DFT results

| compound | system | method | shortest bond from adsorbate Ti to surface N [Å] |
|---|---|---|---|
| TiF4 on clean TiN(100) | adsorbed without dissociation, 0.86/nm² | rev-vdW-DF2 | 1.88 |